DFT results

PET-OMAD-S (machine-learned potential) run on Ag3BiS4 (space group I-42m) (remark: without LO-TO splitting) finished: maximum zone-center phonon frequency (no LO-TO splitting) = 252 1/cm
DFT-PBEsol run on MgCdSSe (space group Pmm2) finished: G_H = 16.18 GPa, VRH-averaged elastic modulus E = 44.16 GPa, ν_H = 0.365, polycrystalline longitudinal elastic wave velocity v_l = 4.327 km s⁻¹, transverse wave speed c_T in a polycrystalline solid = 1.996 km s⁻¹
DFT-PBEsol run on ordered Sr0.5Ba0.5TiN2 (space group P4mm) finished: Debye temperature Θ_D from the average sound velocity = 422.0 K
DFT (r2SCAN) run on WRuCoPd (space group Pmmm) finished: formation energy = 0.09 eV atom⁻¹
vdW-DF3-opt1 run on BiSCl (space group P3m1) (remark: without LO-TO splitting) finished: maximum zone-center phonon frequency (no LO-TO splitting) = 263 1/cm
PET-OMat-S (machine-learned potential) run on ZrPd2In (space group Fm-3m) finished: minimum optical phonon frequency ω_min at the Γ point (imaginary modes negative) = 64.97 1/cm
r²SCAN+rVV10 run on VCrSe4 (space group P2/m) finished: highest zone-center phonon frequency of the computed cell = 279.6 1/cm, largest on-site spin moment = 2.792 μB
rVV10 run on Zr3Se4Te2 (space group P-3m1) finished: minimum optical phonon frequency ω_min at the Γ point (imaginary modes negative) = 20.47 1/cm